Q: What does r²SCAN give for K3LiTh2O6 (C2/m)?
A: The distance to the convex hull is 80 meV/atom, the cohesive energy (E_coh) is 5.55 eV atom⁻¹, the volumetric mass density is 5.46 g/cm³ and the formation energy with SOC is -2.802 eV atom⁻¹.